Q: What does LDA give for hexagonal KPbSb (P63mc) (remark: without LO-TO splitting)?
A: The top zone-centre optical mode is 158 1/cm.

Task: estimate the SCAN result for InGa2Al3Sb6 (Pmm2) (remark: doubtful: it includes the strain energy of another functional's geometry).
Answer: enthalpy of formation -0.18 eV per atom

Q: What does PBEsol+D3(BJ) give for tetragonal ordered Mg0.5Cd0.25Zn0.25O (P-4m2) (remark: doubtful: it includes the strain energy of another functional's geometry)?
A: The enthalpy of formation is -1.94 eV per atom.

Task: estimate the r²SCAN result for SrCu2Ge (R-3m).
Answer: electronic density of states near the Fermi level (within about 0.2 eV) 0.294 states/eV per atom, avg. Fermi velocity v_F 7.339 10⁵ m/s, orientationally averaged unscreened plasma frequency 4.998 eV, in-plane Drude plasma frequency 5.655 eV, Drude plasma frequency for light polarized along c 3.315 eV and orientationally averaged ρλ figure of merit 16.81 10⁻¹⁶ Ω m²

Q: What does HSE12s give for orthorhombic Ir5Pt (Cmmm) (-1% biaxial strain in the (001) plane)?
A: The theoretical VBM–CBM gap is 0.00 eV.

Task: estimate the PET-OMAD-S (machine-learned potential) result for tetragonal ordered Ga0.8Al0.2As (I-4).
Answer: Debye temperature from elastic constants 319.1 K

Q: What does r²SCAN+rVV10 give for monoclinic O3PdTe (P21/m)?
A: The V/N is 15.1 Å³ per atom.

Task: estimate the optPBE-vdW result for monoclinic ordered BiSeI0.5Br0.5 (Pm).
Answer: V/N 35.7 Å³ per atom

Task: estimate the HSE result for orthorhombic ordered Mg0.5Cd0.5Se (Pmc21) (remark: doubtful: it includes the strain energy of another functional's geometry).
Answer: enthalpy of formation -1.09 eV per atom

Task: estimate the r²SCAN0 result for trigonal BrCl2Rb3 (P-3m1).
Answer: theoretical VBM–CBM gap 6.61 eV

Q: What does PET-OMat-S (machine-learned potential) give for cubic RhRuZnZr (F-43m)?
A: The enthalpy of formation is -0.53 eV per atom.

Q: What does HSE06+BSE give for ferroelectric orthorhombic HfO2?
A: The lowest direct exciton binding energy is 0.582 eV, the lowest bright exciton energy is 5.747 eV and the refractive index at 589 nm including excitonic effects is 2.247.
When HfO2 (phase not stated) is measured, the refractive index is 1.95 (infrared).

Q: What does r²SCAN give for trigonal ordered Ge0.75Sn0.25 (P-3m1)?
A: The mass density is 5.412 g/cm^3, the average nearest-neighbor distance ⟨d_NN⟩ is 2.502 Å, the a-axis lattice constant is 4.171 Å, the cell parameter along the c axis is 13.71 Å and the average distance from the Sn site to its 4 nearest neighbors is 2.654 Å.

Q: What does HSE give for hexagonal La2LuO6Y (P-6m2)?
A: The harmonic average of the effective mass of holes over crystal directions is 1.591 mₑ and the LaYO3–LaLuO3 mixing energy (P-6m2 endmembers as reference) is 0.788 meV atom⁻¹.

Q: What does AM05 give for Cs3AgMoWO8 (P3m1)?
A: The V/N is 20.0 Å³ per atom.

Task: estimate the GGA-PBEsol result for Sc3S4 (I4/mmm) (remark: without LO-TO splitting).
Answer: top zone-centre optical mode 327 1/cm